| compound | case | method | result |
|---|---|---|---|
| monoclinic HfO2 of space group P21/c doped with V at a 3.12% cation-site fraction and N at a 1.56% anion-site fraction | zero stress, one Hf31VO63N special quasirandom structure (SQS) | r²SCAN+rVV10 | mean Born effective charge of V 4.54 e; mean Born effective charge of Hf 5.16 e; mean Born effective charge of O -2.58 e; mean Born effective charge of N -2.11 e |
| monoclinic Hf0.5Zr0.5O2 of space group P21/c doped with V at a 12.5% cation-site fraction and N at a 6.25% anion-site fraction | zero stress, one Hf14Zr14V4O60N4 special quasirandom structure (SQS) | r²SCAN+rVV10 | mean Born effective charge of V 4.66 e; mean Born effective charge of Hf 5.27 e; mean Born effective charge of Zr 5.35 e; mean Born effective charge of O -2.63 e; mean Born effective charge of N -2.34 e |